Calculated properties

## clean GaN(10-10), surface Ga atom (bonded to 3 N, and to I of the adsorbate; level with the adsorbate-free surface's top heavy atom) beside reacted SiH2I2 (split into H2ISi (on Ga and N) and I (on Ga)), coverage 1.01 per nm²
r2SCAN+rVV10 results
remark: other products may be lower
shortest Ga–N bond length: 1.92 angstrom
maximum Ga–N bond length: 2.02 angstrom
Ga–I bond length to the adsorbate: 2.58 angstrom